First-principles data

| compound | space group | method | result |
|---|---|---|---|
| ZnK6F12 | R-3 | DFT-r2SCAN | K 3p electron count per atom (filled states) 6.0; occupied K 3p band centre relative to EF -10.48 eV; Zn 3d electron count per atom (filled states) 9.7; occupied Zn 3d band centre relative to EF -4.53 eV; F 2p electron count per atom (filled states) 5.6; occupied F 2p band centre relative to EF -2.12 eV |
| Zr3HfSc4 | C2/m | DFT-r2SCAN | Sc 3d electron count per atom (filled states) 1.8; occupied Sc 3d band centre relative to EF -0.99 eV; Hf 5d electron count per atom (filled states) 3.1; occupied Hf 5d band centre relative to EF -1.20 eV; Zr 4d electron count per atom (filled states) 3.2; occupied Zr 4d band centre relative to EF -1.18 eV |
| Co3Fe4P6O24 | P-1 | r2SCAN+U | O 2p electron count per atom (filled states) 5.1; normalized first moment of the occupied O 2p projected density of states about the VBM -3.58 eV |
| Tl2SrPo2 | R-3m | r2SCAN+rVV10 | Tl 6s electron count per atom (filled states) 1.7; normalized first moment of the occupied Tl 6s projected density of states about the VBM -5.64 eV; Tl 6p electron count per atom (filled states) 1.3; normalized first moment of the occupied Tl 6p projected density of states about the VBM -3.61 eV; Po 6p electron count per atom (filled states) 4.8; normalized first moment of the occupied Po 6p projected density of states about the VBM -1.96 eV |
| HfTi2MnCo8 | R3m | DFT-r2SCAN | Hf 5d electron count per atom (filled states) 3.3; occupied Hf 5d band centre relative to EF -2.86 eV; Ti 3d electron count per atom (filled states) 2.9; occupied Ti 3d band centre relative to EF -2.19 eV; Mn 3d electron count per atom (filled states) 5.6; occupied Mn 3d band centre relative to EF -2.80 eV |
| AlGaAg2 | R3m | DFT-r2SCAN | Ag 4d electron count per atom (filled states) 9.8; occupied Ag 4d band centre relative to EF -5.59 eV; Ga 4s electron count per atom (filled states) 1.3; occupied Ga 4s band centre relative to EF -5.98 eV; Ga 4p electron count per atom (filled states) 2.2; occupied Ga 4p band centre relative to EF -3.91 eV |
| MoTa2Hf | P4/mmm | DFT-r2SCAN | Hf 5d electron count per atom (filled states) 3.1; occupied Hf 5d band centre relative to EF -1.60 eV; Ta 5d electron count per atom (filled states) 3.9; occupied Ta 5d band centre relative to EF -1.87 eV; Mo 4d electron count per atom (filled states) 5.4; occupied Mo 4d band centre relative to EF -2.10 eV |
| Mn6MgAs4 | P-6m2 | DFT-r2SCAN | Mn 3d electron count per atom (filled states) 5.6; occupied Mn 3d band centre relative to EF -3.22 eV; As 4s electron count per atom (filled states) 1.7; occupied As 4s band centre relative to EF -12.03 eV; As 4p electron count per atom (filled states) 4.3; occupied As 4p band centre relative to EF -4.11 eV |
| In2Zn3Se6 | P3m1 | r2SCAN+rVV10 | Zn 3d electron count per atom (filled states) 10; normalized first moment of the occupied Zn 3d projected density of states about the VBM -7.07 eV; In 5s electron count per atom (filled states) 1.0; normalized first moment of the occupied In 5s projected density of states about the VBM -7.22 eV; In 5p electron count per atom (filled states) 1.6; Se 4p electron count per atom (filled states) 4.8 |
| C6H6Br3N | P2_1/m | r2SCAN+rVV10 | Br 4p electron count per atom (filled states) 5.2; normalized first moment of the occupied Br 4p projected density of states about the VBM -1.73 eV |
| NbLaSi | P4/nmm | DFT-r2SCAN | Si 3p electron count per atom (filled states) 2.9; occupied Si 3p band centre relative to EF -2.26 eV |
| Sn6EuNa8 | P2_1/m | DFT-r2SCAN | Eu 5d electron count per atom (filled states) 1.7; occupied Eu 5d band centre relative to EF -2.52 eV; Eu 4f electron count per atom (filled states) 6.9; occupied Eu 4f band centre relative to EF -0.27 eV; Sn 5s electron count per atom (filled states) 1.5; occupied Sn 5s band centre relative to EF -7.08 eV |
| Pd3NiZr3As4 | Pm | DFT-r2SCAN | As 4s electron count per atom (filled states) 1.5; occupied As 4s band centre relative to EF -12.07 eV; As 4p electron count per atom (filled states) 3.7; occupied As 4p band centre relative to EF -4.12 eV |
| NpCd2PbO6 | R3 | r2SCAN+U | Pb 6s electron count per atom (filled states) 1.8; normalized first moment of the occupied Pb 6s projected density of states about the VBM -5.44 eV; Pb 6p electron count per atom (filled states) 0.9; normalized first moment of the occupied Pb 6p projected density of states about the VBM -3.45 eV; Cd 4d electron count per atom (filled states) 9.9; normalized first moment of the occupied Cd 4d projected density of states about the VBM -7.09 eV |
| 3R-NbSe2 | R3m | r2SCAN+rVV10 | Nb 4d electron count per atom (filled states) 4.1; Se 4p electron count per atom (filled states) 4.3; occupied Se 4p band centre relative to EF -3.05 eV |
| AgPdSb4 | P2_1/c | DFT-r2SCAN | Pd 4d electron count per atom (filled states) 9.2; occupied Pd 4d band centre relative to EF -3.86 eV; Ag 4d electron count per atom (filled states) 9.7; occupied Ag 4d band centre relative to EF -5.52 eV; Sb 5s electron count per atom (filled states) 1.8; occupied Sb 5s band centre relative to EF -9.25 eV |
| TlLiRb2Te2 | Ibam | r2SCAN+rVV10 | Rb 4p electron count per atom (filled states) 6.0; normalized first moment of the occupied Rb 4p projected density of states about the VBM -11.85 eV; Tl 6s electron count per atom (filled states) 1.9; normalized first moment of the occupied Tl 6s projected density of states about the VBM -5.18 eV; Tl 6p electron count per atom (filled states) 1.3; Te 5s electron count per atom (filled states) 1.8 |
| Zn3Ag | Imm2 | DFT-r2SCAN | Ag 4d electron count per atom (filled states) 9.9; occupied Ag 4d band centre relative to EF -5.57 eV; Zn 3d electron count per atom (filled states) 10; occupied Zn 3d band centre relative to EF -7.86 eV |
| CsNiP3O9 | R3 | r2SCAN+U | Cs 5p electron count per atom (filled states) 6.0; normalized first moment of the occupied Cs 5p projected density of states about the VBM -5.59 eV; Ni 3d electron count per atom (filled states) 8.2; normalized first moment of the occupied Ni 3d projected density of states about the VBM -1.66 eV; P 3p electron count per atom (filled states) 1.1; normalized first moment of the occupied P 3p projected density of states about the VBM -5.86 eV |
| FeHfSb | F-43m | DFT-r2SCAN | Sb 5p electron count per atom (filled states) 3.7; occupied Sb 5p band centre relative to EF -3.98 eV |
| K5CoO2Te | P4/mmm | r2SCAN+rVV10 | K 3p electron count per atom (filled states) 6.0; normalized first moment of the occupied K 3p projected density of states about the VBM -14.90 eV; Co 3d electron count per atom (filled states) 7.5; normalized first moment of the occupied Co 3d projected density of states about the VBM -1.80 eV; O 2p electron count per atom (filled states) 5.2; normalized first moment of the occupied O 2p projected density of states about the VBM -3.52 eV |
| In2MgAs2 | P6_3/mmc | DFT-r2SCAN | In 5s electron count per atom (filled states) 1.1; occupied In 5s band centre relative to EF -5.82 eV; In 5p electron count per atom (filled states) 1.7; As 4s electron count per atom (filled states) 1.6; occupied As 4s band centre relative to EF -10.89 eV; As 4p electron count per atom (filled states) 4.2 |
| Pd12Y2As7 | P-3 | DFT-r2SCAN | As 4p electron count per atom (filled states) 3.6; occupied As 4p band centre relative to EF -4.54 eV |
| Mg3PdZn | C2/m | DFT-r2SCAN | Pd 4d electron count per atom (filled states) 9.7; occupied Pd 4d band centre relative to EF -3.24 eV; Zn 3d electron count per atom (filled states) 10; occupied Zn 3d band centre relative to EF -7.65 eV |